Calculated properties

cubic lithium cobalt chloride Li$_{6}$CoCl$_{8}$ (space group Fm-3m)
functional: r2SCAN+U
mean spins with what they induce (Co): 3 μB

trigonal calcium palladium phosphide Ca$_{2}$Pd$_{12}$P$_{7}$ (space group P-3)
functional: DFT (r2SCAN)
nearest neighbours (Pd–P): 2.35 Å
nearest neighbours (Ca–P): 3.05 Å

Zn2ScO2(PO4) (space group C2/c)
functional: DFT (r2SCAN)
distance to the next valence band: 0.14 eV

monoclinic gold germanide Au$_{5}$Ge (space group C2)
functional: DFT (r2SCAN)
plasma frequency: 5.83 eV
rms Fermi velocity: 9.03 ×10⁵ m/s
resistivity times mean free path: 13.7 ×10⁻¹⁶ Ω m²
lowest plasma frequency: 4.92 eV
highest plasma frequency: 6.31 eV
resistivity times mean free path along best axis: 11.9 ×10⁻¹⁶ Ω m²

PrCo₉Si₄ (space group I4/mcm)
functional: DFT (r2SCAN)
states at the Fermi level: 0.39 per eV per atom

monoclinic LiSO$_{3}$Br (space group C2/m)
functional: r2SCAN+rVV10
formation energy: -1.49 eV/atom

monoclinic C$_{20}$H$_{18}$FeO (space group P2$_{1}$), 57Fe Mössbauer parameters
functional: r2SCAN+rVV10
isomer shift against α-iron (Fe): 0.39 mm/s
quadrupole splitting (Fe): 1.93 mm/s
field gradient Vzz (Fe): 11.6 ×10²¹ V/m²
field gradient's asymmetry (Fe): 0.05

Y₄IrCl₅ (space group C2/m)
functional: r2SCAN+rVV10
calculated band gap: 0.00 eV

tetragonal SmTbO$_{2}$Te (space group I4mm)
functional: r2SCAN shifted to the HSE06 gap
remark: 4f levels left out
calculated onset above band gap: 1.04 eV
onset of direct absorption at 10 per μm: 3.12 eV
direct absorption at 589 nm: 0.00 per μm
efficiency of an ideal solar cell 0.5 μm thick by direct absorption: 2.9 %

monoclinic calcium scandium tungsten oxide Ca$_{2}$ScWO$_{6}$ (space group C2/m)
functional: r2SCAN+U
magnetic moment: 0.00 μB/atom

monoclinic Cs$_{3}$SiS$_{3}$ (space group C2/m)
functional: hybrid DFT (HSE06)
calculated least direct gap: 3.65 eV
calculated band gap with spin-orbit coupling: 3.43 eV

monoclinic BaMoO$_{4}$Cl (space group C2/m)
functional: r2SCAN+rVV10
formation energy: -2.32 eV/atom